DFT results

Formula & Symmetry & Case & Method & Remark & Result \\
\hline
wurtzite AlN & P63mc & Sc on Al's site next to interstitial H, charge +1, Cs symmetry, local vibrational mode: the highest of 3, mainly a stretch of N-H & r2SCAN meta-GGA & - & harmonic frequency shift on replacing the defect's hydrogen with deuterium -882.4 1/cm; ratio of harmonic wavenumbers before and after replacing the H atom in the defect with deuterium 1.370; harmonic ¹⁴N → ¹⁵N isotope shift for an N atom 1.03 Å from the defect H atom -6.9 1/cm \\
sinoite (disilicon dinitride oxide) & - & B$_{Si}$, charge -1, C1 symmetry, local vibrational mode: the 3rd highest of 3, in a phonon gap & r2SCAN meta-GGA & its lab check passed, but had no case like this; may lie within the host's longitudinal optical band & isotopic shift Δν in the harmonic approximation (¹⁰B relative to ¹¹B at the B atom of the defect) 17.0 1/cm \\